First-principles data

compound & case & theory & remark & log10 of the high-pressure-limit rate constant (cm³ molecule⁻¹ s⁻¹) at 100 °C & log10 of the high-pressure-limit rate constant (cm³ molecule⁻¹ s⁻¹) at 200 °C & log10 of the high-pressure-limit rate constant (cm³ molecule⁻¹ s⁻¹) at 300 °C & log10 of the high-pressure-limit rate constant (cm³ molecule⁻¹ s⁻¹) at 400 °C \\
\hline
gas-phase protonolysis CpIn + HI → InI + CpH & - & transition-state theory with Eckart tunneling on ωB97M-V//ωB97X-D3(BJ) & this method missed its lab check on rates & -19.4 & -18.0 & -17.1 & -16.4 \\
gas-phase oxygen transfer Rh(Me-amd)(CO)2 + N2O → RhO(Me-amd)(CO)2 + N2 & Me-amd: N,N'-dimethylacetamidinate & transition-state theory with Eckart tunneling on ωB97M-V//ωB97X-D3(BJ) & this method missed its lab check on rates; part of the path wasn't followed, so the barrier may be higher; a far lower saddle may exist & -37.7 & -32.5 & -29.0 & -26.6 \\
gas-phase ligand exchange between TaH$_2$F$_3$ and SiH$_4$ to form TaH$_3$F$_2$ and SiH$_3$F & - & transition-state theory with Eckart tunneling on PW6B95-D3(BJ)//ωB97X-D3(BJ) & not checked against measurements & -21.3 & -19.6 & -18.5 & -17.6 \\
homogeneous gas-phase protolytic reaction between GeCl(OH)$_3$ and H$_2$O producing Ge(OH)$_4$ and HCl & - & transition-state theory with Eckart tunneling on PBE0-D3(BJ)//ωB97X-D3(BJ) & the same calculation in ωB97M-V missed its lab check on rates & -20.9 & -19.6 & -18.8 & -18.1 \\
homogeneous gas-phase protolytic reaction between TiClI$_3$ and HCl producing TiCl$_2$I$_2$ and HI & - & transition-state theory with Eckart tunneling on CCSD(T)//ωB97X-D3(BJ) & the same calculation in ωB97M-V missed its lab check on rates; its basis overbinds saddles with such heavy atoms, so the barrier is probably too low & -21.6 & -19.6 & -18.3 & -17.4 \\
homogeneous gas-phase protolytic reaction between BCl(OH)$_2$ and H$_2$O producing B(OH)$_3$ and HCl & - & transition-state theory with Eckart tunneling on ωB97M-V//ωB97X-D3(BJ) & this method missed its lab check on rates & -20.2 & -18.7 & -17.7 & -16.9 \\
the gas-phase ligand exchange SnHCl3 + BH3 → SnH2Cl2 + BH2Cl & - & transition-state theory with Eckart tunneling on PW6B95-D3(BJ)//ωB97X-D3(BJ) & not checked against measurements; overstated, as the saddle lies below the reactants & -12.7 & -12.8 & -12.8 & -12.8 \\
gas-phase protolysis Ti(N(CH3)2)4 + CH3CH(CH3)OH → Ti(CH3CH(CH3)O)(N(CH3)2)3 + HN(CH3)2 & - & transition-state theory with Eckart tunneling on PBE0-D3(BJ)//ωB97X-D3(BJ) & the same calculation in ωB97M-V missed its lab check on rates; overstated, as the saddle lies below the reactants & -15.4 & -15.6 & -15.7 & -15.7 \\
the gas-phase protolysis AlH(CH3)2 + (CH3)2NNH2 → Al(CH3N(CH3)NH)(CH3)2 + H2 & - & transition-state theory with Eckart tunneling on PBE0-D3(BJ)//ωB97X-D3(BJ) & the same calculation in ωB97M-V missed its lab check on rates & -13.9 & -14.1 & -14.3 & -14.3 \\
homogeneous gas-phase protolytic reaction between Ta(CH$_3$)$_3$Cl$_2$ and CH$_3$SH producing Ta(CH$_3$S)(CH$_3$)$_3$Cl and HCl & - & transition-state theory with Eckart tunneling on PW6B95-D3(BJ)//ωB97X-D3(BJ) & the same calculation in ωB97M-V missed its lab check on rates & -25.5 & -23.0 & -21.4 & -20.2 \\
gas-phase insertion Si(CH3)3(N(CH3)2) + SiHCl → CH3N(CH3)Si(CH3)2SiHClCH3 & - & transition-state theory with Eckart tunneling on CCSD(T)//ωB97X-D3(BJ) & the same calculation in ωB97M-V missed its lab check on rates; may be far slower at low pressure & -24.4 & -22.6 & -21.4 & -20.6 \\
gas-phase protolysis Ni(CH2CHCH2)Cp + PH3 → Ni(CH2CHCH2)(PH2) + CpH & - & transition-state theory with Eckart tunneling on ωB97M-V//ωB97X-D3(BJ) & this method missed its lab check on rates & -28.8 & -25.6 & -23.4 & -21.9 \\